Computed values

## ZrTiPd (P4/mmm)
EAM (force field) results
remark: doubtful: it relaxed to a cell whose proportions differ from the given one's by over 8%
bulk modulus: 140 GPa

## BaMgAu2Ga (I-4m2)
PET-MAD-S 1.6 (machine-learned potential) results
remark: doubtful: it relaxed to a cell whose proportions differ from the given one's by over 8%
bulk modulus: 59 GPa

## FePd4CoPt3 (Cm, no. 8)
MACE-MPA-0 (machine-learned potential) results
bulk modulus: 196 GPa

## CuCd2InS4 (I-42m, no. 121)
DFT (r2SCAN) results
bulk modulus: 67 GPa

## AuInTe2 (Pccm, no. 49)
PBEsol+D4 results
remark: doubtful: it relaxed to a cell whose proportions differ from the given one's by over 8%
bulk modulus: 27 GPa

## Zr6ON3 (R3, no. 146)
MACE-MPA-0 (machine-learned potential) results
bulk modulus: 195 GPa

## TaNb5W2 (I4/mmm)
PET-MAD-S 1.6 (machine-learned potential) results
bulk modulus: 137 GPa

## Mn2FeAs (F-43m)
PET-OMat-S (machine-learned potential) results
bulk modulus: 187 GPa

## NiGaO3 (R-3, no. 148)
PET-OMat-S (machine-learned potential) results
bulk modulus: 157 GPa

## CaMgAgGaSe4 (I-4)
SOGGA results
bulk modulus: 49 GPa

## AgNi3In (C2/m, no. 12)
SevenNet-0 (machine-learned potential) results
bulk modulus: 122 GPa

## Cs2RbNa15As6 (P31m, no. 157)
PET-OMAD-S+D3(BJ) (machine-learned potential) results
bulk modulus: 19 GPa